Calculated properties

Formula & Space group & Method & Convex hull distance ΔE$_{hull}$ [meV/atom] & Cohesive energy per atom [eV/atom] & Crystal density [g/cc] \\
\hline
(C$_{3}$H$_{6}$O)(Br$_{2}$) & C2/c & r2SCAN+rVV10 & 156 & 3.87 & 2.35 \\